When the (021) facet of Sr₃Pd₃Sn intermetallic (Cmcm, orthorhombic) is calculated with r²SCAN+rVV10, the electron work function is 2.76 eV.
We ran HSE06 on stannite copper zinc silicon sulfide (I-42m, tetragonal) and found that its computed band-gap energy is 2.53 eV. In experiments on Cu2ZnSiS4 (α, orthorhombic), the band gap is 3.25 eV.
We ran r2SCAN on double perovskite Ca₂InTaO₆ and found that its κL along the highest-κ direction at 300 K (r2SCAN, BTE) is 5.33 W m⁻¹ K⁻¹.
When Al8SbAs7 (F-43m) is calculated with r²SCANh, the computed band-gap energy is 1.81 eV.
When Sr5Al5Si (P-6m2) is calculated with r2SCAN, the atomic volume is 27.9 Å³ per atom.
We ran r2SCAN on Ba₅In₄Te₄S₇ (Imm2, orthorhombic) and found that its crystal density is 4.83 g/cc, its ΔE vs. competing phases is -5 meV atom⁻¹ and its cohesive energy per atom is 4.04 eV per atom.
When La₄SnBi₂ intermetallic (I-42d, tetragonal) is calculated with PBEsol, the shear elastic modulus is 26 GPa and the tensile modulus is 68 GPa.
When pyrite-type PbO2 (Pa-3) is calculated with r²SCAN, with independent particles, the extinction coefficient k of the film at 365 nm is 0.67 and the n_film(365 nm) is 2.74.
We ran harmonic phonons in HSE06 (as a correction to r²SCAN's, with PBEsol+U's Born charges) on wolframite-type nickel tungstate and found that its HSE06 mean phonon frequency ⟨ω⟩ is 396 cm⁻¹, its ZPE (HSE06) is 73.6 meV atom⁻¹, its HSE06-calculated lowest vibrational frequency among modes that double the unit cell (negative for an unstable mode) is 42 cm⁻¹, its highest phonon wavenumber from the HSE06 hybrid functional is 928 cm⁻¹, its HSE06 rms displacement of O along one axis at 0 K is 0.0523 Å and its average O force constant calculated with the HSE06 hybrid functional is 271 N/m.
When PrMg5Hg2 (Immm) is calculated with r2SCAN (remark: 4f moments left out), the magnetic moment per atom is 0.00 Bohr magnetons per atom.
When ScTe2 (Immm) is calculated with r²SCAN+rVV10, with independent particles, the extinction coefficient k of the film at 248 nm is 2.16 and the n_film(248 nm) is 1.54.
We ran r2SCAN on antiperovskite Ca3BiN (Pm-3m) and found that its shear elastic modulus is 52 GPa and its tensile modulus is 120 GPa.
We ran HSEsol on copper mercury manganese oxide (CuHgMn₂O₆) (C2/m, monoclinic) and found that its magnetic moment per atom is 0.00 Bohr magnetons per atom.
We ran r2SCAN on cobalt beryllium boride (Co₃Be₂B) (Cmcm, orthorhombic) and found that its K0 is 209 GPa.
We ran r2SCAN on tantalum aluminum carbide (Ta₆AlC₄) (Cmcm, orthorhombic) and found that its magnetic moment per atom is 0.00 Bohr magnetons per atom.
We ran r2SCAN on Nb3VS6 (P6322) and found that its formation energy per atom is -1.41 eV per atom.
When nickel indium tungsten oxide (NiInW₂O₈) (P1, triclinic) is calculated with r²SCAN+U, the magnetic moment per atom is 0.08 Bohr magnetons per atom.
When samarium aluminum oxide (Sm₃AlO₆) (Cmc2₁, orthorhombic) is calculated with r2SCAN, the hydrostatic charge constant (dh) is 1.1 pC/N, the minimum principal piezoelectric strain coefficient for a field along the polar axis is -1.01 pC/N, the maximum shear piezoelectric coefficient is 6.1 pC/N and the largest squared coupling factor of the thickness-shear mode is 1.5 %.
When beta-divanadium nitride (P-31m, trigonal) is calculated with PBEsol, the intrinsic resistivity at 300 K is 29.8 μΩ·cm.
We ran r2SCAN on CaMgPt intermetallic (Pnma, orthorhombic) and found that its formation energy per atom is -0.87 eV per atom.
We ran PBEsol, with the gap widened to HSE06's on silver cadmium aluminum selenide (AgCd₂AlSe₄) (I-42m, tetragonal) and found that its electronic part of the relative permittivity after widening the bandgap to that of HSE06 is 6.1 and its total (electronic + ionic) dielectric constant with the gap shifted to that of HSE06 is 9.2.
When magnesium titanium oxide (MgTi₂O₄) (R3m, rhombohedral) is calculated with r2SCAN, the photon-energy span of the optically clear window above the lowest-lying plasmon mode is 2.99 eV, the spectral width of the hyperbolic region is 0.29 eV, the chroma is 39, the color coordinate L* is 46, the CIE a* is 26 and the yellowness (b*) is 29.
When tungsten molybdenum silicide (W₂Mo₃Si₃) (Ibam, orthorhombic) is calculated with r²SCAN, from the elastic constants, the longitudinal sound velocity vl (polycrystalline average) is 6.46 km s⁻¹, the polycrystalline transverse sound velocity is 3.53 km s⁻¹ and the Debye temperature (TD) derived from the elastic tensor is 483 K.
We ran r2SCAN on the (100) facet of TiP (titanium phosphide) (Fm-3m, cubic) and found that its electron work function is 4.16 eV.